DFT results

Ti3Si4 in Cmcm by DFT-r2SCAN => abs. cross section per particle volume (small sphere in water, 400–700 nm) 12 μm²/μm³, abs. cross section per particle volume (small sphere in water, 700–1350 nm) 4.8 μm²/μm³